| Formula | Symmetry | Theory | Result |
|---|---|---|---|
| LiCaN | Pnma | r2SCAN | electronic permittivity 5.27 |
| Li2O2 | P-1 | r2SCAN | electronic permittivity 2.73; lowest optical vibration 82 cm⁻¹; highest vibration at Γ, with the longitudinal shift 875 cm⁻¹; polar coupling factor 1/ε∞ − 1/ε0 0.262 |